formula  case  theory  remark  result
Si(110) covered by a monolayer of hydrogen (one atom bound to each uppermost Si)  reaction BuSH → SBu* + H* (by S-H scission, opening one of the surface's Si-Si bonds; BuSH = butanethiol), 1.25 nm² surface unit cell  r²SCAN+rVV10  -  length of the new H-Si bond in the product 1.49 Å; length of the new S-Si bond in the product 2.14 Å
c-[C(C(CH2)(CH3))CHCHC(CH3)CHCH]* + O* → c-[C(C(CH2)2)CHCHC(CH3)CHCH]* + OH* on Ru(10-15)  -  r²SCAN+rVV10//rev-vdW-DF2  the same calculation in rev-vdW-DF2 missed its lab check  activation barrier from the separately adsorbed reactants 1.59 eV
gaseous MoBr5  name: molybdenum pentabromide  ωB97M-V//ωB97X-D3(BJ)  not checked against measurements; unsure, as CCSD(T) disagrees; a ground state's spin is unsure  adiabatic ionization energy 9.10 eV
beta-silicon nitride  substitutional Zn on the Si site, charge 0, spin 1, about Cs symmetry, nucleus: Zn with 4 N at 1.89 to 1.99 Å, part of the defect, 1.95 Å from the atom with the most spin  HSE06  the isotropic part lacks core polarization  principal ⁶⁷Zn hyperfine value (smallest in size) -16.0 MHz; principal ⁶⁷Zn hyperfine value (middle in size) -17.6 MHz; principal ⁶⁷Zn hyperfine value (largest in size) -19.2 MHz